{"formula": "CsAcTiS4", "sg": "P2_1/m, No. 11", "xc": "r2SCAN+rVV10", "mean atoms-in-molecules (AIM) charge on Cs [e]": 0.83, "mean atoms-in-molecules (AIM) charge on Ac [e]": 2.10, "mean atoms-in-molecules (AIM) charge on Ti [e]": 1.77, "mean atoms-in-molecules (AIM) charge on S [e]": -1.17}
{"formula": "Pd12SnSb3", "sg": "P4/mmm, No. 123", "xc": "DFT (r2SCAN)", "mean atoms-in-molecules (AIM) charge on Pd [e]": -0.22, "mean atoms-in-molecules (AIM) charge on Sn [e]": 0.85, "mean atoms-in-molecules (AIM) charge on Sb [e]": 0.61}